We ran r2SCAN on Tb2O2Te (space group I4/mmm) and found that its bulk-to-shear modulus ratio is 2.00, its longitudinal sound velocity vL is 4.21 km s⁻¹, its vt is 2.31 km s⁻¹, its vm is 2.57 km s⁻¹, its θD is 285 K and its glass limit of κ_lat is 0.68 W m⁻¹ K⁻¹.

When NpAc₂K₃Se₆ (space group C2/m) is calculated with r2SCAN+rVV10, the electron effective mass me* along the b direction is 0.54 mₑ, the effective mass of electrons normal to the (100) plane is 0.78 mₑ and the electron effective mass along c is 0.83 mₑ.

We ran r2SCAN on AlAu₆Mn (space group I4/mmm) and found that its Fermi-level DOS projected onto Mn 3d orbitals (per eV per Mn atom) is 0.31, its Fermi-level DOS projected onto Au 5d orbitals (per eV per Au atom) is 0.071 and its Fermi-level DOS projected onto Al 3p orbitals (per eV per Al atom) is 0.36.

We ran r2SCAN on Sn₂ClF₃ (space group P2₁3) and found that its modulus of elasticity in shear is 8.9 GPa, its Young's modulus is 23.4 GPa, its Poisson coefficient is 0.31, its crystallographic density Dx is 4.57 g/cm^3, its bulk modulus is 21.1 GPa and its universal elastic anisotropy index is 0.16.